cubic Laves phase CuBe2 by HSE06 hybrid DFT -> calculated band-gap energy 0.00 eV